Na2Li2Zn2SeS3 (Cm) / PBEsol / cell volume per atom: 18.5 Å^3/atom